{"formula": "Ca2EuSbO6", "sg": "Pc, #7", "xc": "HSE06", "calculated least direct gap [eV]": 3.19}
{"formula": "β-magnesium dichloride", "xc": "r²SCAN+rVV10", "field gradient Vzz (Mg) [×10²¹ V/m²]": 0.25, "field gradient's asymmetry (Mg)": 0.00, "quadrupole coupling size (Mg) [MHz]": 1.19, "highest NQR line (Mg) [MHz]": 0.356, "field gradient Vzz (Cl) [×10²¹ V/m²]": -2.23, "field gradient's asymmetry (Cl)": 0.00}
{"formula": "cadmium antimonide (CdSb)", "sg": "Pbca, #61", "xc": "r²SCAN+rVV10", "nearest neighbours (Cd–Sb) [Å]": 2.81}
{"formula": "KBa2NpO5", "sg": "Immm, #71", "xc": "r²SCAN+U", "largest spin moment within a sphere [μB]": 1.84}
{"formula": "InGaBr3", "sg": "P21/c", "xc": "r²SCAN+rVV10", "energy above hull [meV/atom]": 0.0, "cohesive energy [eV/atom]": 2.85, "density [g/cm³]": 4.36}
{"formula": "SrAg2CuCl6", "sg": "P1", "xc": "r²SCAN+rVV10", "distance to the next valence band of its spin [eV]": 0.02}
{"formula": "Hf2NiSi2", "sg": "P4/mbm, #127", "xc": "r2SCAN", "states at the Fermi level per eV per atom of its element (Hf 5d)": 0.53, "states at the Fermi level per eV per atom of its element (Ni 3d)": 0.45, "states at the Fermi level per eV per atom of its element (Si 3p)": 0.097}
{"formula": "NbRuRhPd", "sg": "Pmmm, #47", "xc": "r2SCAN", "bulk modulus [GPa]": 261}